## h-BN (P63/mmc), Si on B's site next to a vacancy of B, at the measured lattice, charge -2
DFT (r2SCAN) results
remark: such values missed their lab check
N 1s BE shift vs. defect-free bulk in the initial-state approximation (single atom 2.8 Å from the defect centre, higher-valued of 2 environments at this distance): -1.25 eV
initial-state shift in N 1s core-electron binding energy (ΔCEBE) from its perfect-crystal value, for a single atom 3.0 Å from the defect center: -3.02 eV
initial-state shift in N 1s core-electron binding energy (ΔCEBE) from its perfect-crystal value, for a single atom 3.3 Å from the defect center: -1.71 eV
initial-state shift in N 1s core-electron binding energy (ΔCEBE) from its perfect-crystal value, for a single atom 3.6 Å from the defect center: -2.20 eV
initial-state shift in N 1s core-electron binding energy (ΔCEBE) from its perfect-crystal value, for a single atom 4.6 Å from the defect center: -1.98 eV
initial-state shift in N 1s core-electron binding energy (ΔCEBE) from its perfect-crystal value, for a single atom 5.1 Å from the defect center: -1.94 eV

## Al1 N1, Sc-Y pair (Sc_Al–Y_Al), charge 0
DFT (r2SCAN) results
remark: such values missed their lab check
initial-state shift in N 1s core-electron binding energy (ΔCEBE) from its perfect-crystal value, for a single atom 1.4 Å from the defect center: -0.46 eV
initial-state shift in N 1s core-electron binding energy (ΔCEBE) from its perfect-crystal value, for a single atom 2.0 Å from the defect center: 0.09 eV
N 1s ΔBE (initial state, defective minus perfect crystal, 2-atom average at 2.7 Å from the defect center): -0.49 eV
N 1s ΔBE (initial state, defective minus perfect crystal, 2-atom average at 3.1 Å from the defect center): -0.33 eV
initial-state shift in N 1s core-electron binding energy (ΔCEBE) from its perfect-crystal value, for a single atom 3.6 Å from the defect center: -0.28 eV
initial-state shift in N 1s core-electron binding energy (ΔCEBE) from its perfect-crystal value, for a single atom 4.2 Å from the defect center: 0.48 eV

## Ga1 N1, As-Be pair (As_N–Be_Ga), charge +1
DFT (r2SCAN) results
remark: such values missed their lab check
initial-state shift in N 1s core-electron binding energy (ΔCEBE) from its perfect-crystal value, for a single atom 4.4 Å from the defect center: 0.67 eV
initial-state shift in N 1s core-electron binding energy (ΔCEBE) from its perfect-crystal value, for a single atom 5.2 Å from the defect center: 0.62 eV